## Cs₂Sn₂Cl₅I [Amm2, orthorhombic], Te atom occupying a Cl lattice site (Te_Cl) (site 1 of 3), 1 out of 20
HSE results
computed gap between the highest occupied and lowest unoccupied levels: 0.000 eV

## Ti₂GeWC₄ [Cm, monoclinic]
HSE results
computed bandgap energy: 0.0 eV

## Ti₅MnIr₆ [P2/m, monoclinic]
HISS results
remark: not the ground state
magnetic moment: 0.4 μB/atom

## Mg₅In₄Al [P4/mmm, tetragonal]
GGA-PBEsol results
N(E) within ~0.2 eV of EF: 0.374 states/eV per atom

## Ba₃Se₂Po [P3̄m1, trigonal], neutral antisite Se on the Po sublattice (Se_Po), 24 atoms/cell
GGA-PBEsol results
computed widest DOS gap near the Fermi level EF: 1.388 eV
computed gap between the highest occupied and lowest unoccupied levels: 1.388 eV

## CeZn₂Al₂ (100) [I4/mmm, tetragonal], 6.2 Å thin film
GGA-PBEsol results
remark: doubtful
work function: 4.1 eV

## BaCaS₂ [P6₃/mmc, hexagonal], Na atom occupying a Ca lattice site (Na_Ca), 1 out of 8
HSE results
remark: doubtful: the k-mesh, or the interpolation on it, may be too coarse
computed widest DOS gap near the Fermi level EF: 2.970 eV

## Zr2Ag3 [P4/nmm], (100) surface, 5.2 Å film
r2SCAN+D3(BJ)-ATM results
work function: 3.7 eV